formula & space group & system & functional & remark & result \\
\hline
Y2STe2 & P-6m2 & - & MACE-MPA-0 (machine-learned potential) & - & Hill-averaged shear modulus GH 15.84 GPa; VRH-averaged elastic modulus E 42.48 GPa; single-crystal elastic constant C11 72.39 GPa; single-crystal elastic constant C12 47.40 GPa; single-crystal elastic constant C13 10.18 GPa; single-crystal elastic constant C33 120.8 GPa \\
WZrS2Te2 & P-6m2 & - & PBE+D3(BJ) & - & density of electronic states g(E) within roughly 0.2 eV on either side of the Fermi level 0.549 states/eV per atom; Hill-averaged shear modulus GH 24.01 GPa; VRH-averaged elastic modulus E 61.67 GPa; single-crystal elastic constant C11 129.5 GPa; single-crystal elastic constant C12 49.25 GPa; single-crystal elastic constant C13 16.57 GPa \\
titanium vanadium oxide (TiVO₃) & R3c, No. 161 & +2% biaxial (101̄0) strain at constant perpendicular cell length & DFT (r2SCAN) & - & maximum local spin moment 2.188 μ_B; average in-plane normal stress (+ tensile, − compressive) 8.763 GPa \\
BaBi₂Pb intermetallic & P4/mmm, No. 123 & - & BLYP & doubtful & avg. Fermi velocity vF 5.608 10⁵ m/s \\
calcium iron oxide (Ca₃Fe₂O₆) & I4/mmm, No. 139 & - & PET-OMat-S (machine-learned potential) & - & frequency of the lowest Γ-point optical mode (negative values denote imaginary frequencies) -25.55 cm^-1 \\
Al3B4N7 & Cm & - & r²SCAN+rVV10 & - & average volume per atom 11 Å³ per atom \\
lanthanum yttrium nitride (LaYN₂) & P6̄m2, No. 187 & at a pressure of 5 GPa & DFT (PBEsol) & - & lattice constant a 4.084 Å; cell parameter along the c axis 5.054 Å; theoretical density 5.820 g cm⁻³; mean nearest-neighbor separation 2.358 Å; average nearest-neighbor distance at the 5-coordinate La site 2.425 Å \\
gold germanide (Au₂Ge) & P6₃/mmc, No. 194 & fixed Au₂In cell & DFT (PBEsol) & - & mean nearest-neighbor separation 2.775 Å; average nearest-neighbor distance at the 11-coordinate Ge site 2.949 Å \\
NiGeSe₂ & P4mm, No. 99 & fixed PbGeSe₂ cell & rVV10 & - & net magnetization 0.3 μB/atom \\
Na₂Mn₅Si₄O₁₄ & P1, No. 1 & - & PBE+U & - & heat of formation -2.6 eV atom⁻¹ \\
D022 NbPd₃ & I4/mmm, No. 139 & under biaxial strain of -1.6% in the (100) plane & DFT (r2SCAN) & - & density of electronic states g(E) within roughly 0.2 eV on either side of the Fermi level 0.448 states/eV per atom; avg. Fermi velocity vF 4.767 10⁵ m/s; strain energy Es 6.399 meV atom⁻¹; average in-plane normal stress (+ tensile, − compressive) -4.294 GPa \\
ordered Sc₀.₅Al₀.₂₅Ga₀.₂₅N & P1̄, No. 2 & P1̄-ordered, unlike-pair fraction 80% & r²SCAN+rVV10 & - & directionally averaged hole effective mass (harmonic mean) 0.423 m0 \\